DFT results

## clean W(110) surface, surface W atom (bonded to 10 W, and to F and B of the adsorbate; 0.1 Å above the adsorbate-free surface's top heavy atom; one of 3 alike) beside intact adsorbed BF3, surface concentration Γ = 0.88 nm⁻²
r2SCAN+rVV10 results
length of the shortest tungsten–tungsten bond: 2.72 Å
max. W-W bond distance: 3.19 Å
W(surface)-F(adsorbate) bond distance: 2.32 Å
W(surface)-B(adsorbate) bond distance: 2.57 Å